{"formula": "O vacancy with added NH near the interface of orthorhombic Hf₀.₅Zr₀.₅O₂(100) on amorphous Al₂O₃", "case": "0.0 Å into the amorphous Al2O3 from interface 1", "xc": "HSE06", "remark": "one site in one model; shallow levels aren't counted; the passivant doesn't stay bonded at the defect; a more oxidized form may be more stable", "lowest-formation-energy charge state at the VBM of orthorhombic Hf₀.₅Zr₀.₅O₂ [e]": 4, "equilibrium defect charge state for EF at the orthorhombic Hf₀.₅Zr₀.₅O₂ CBM [e]": 0.00}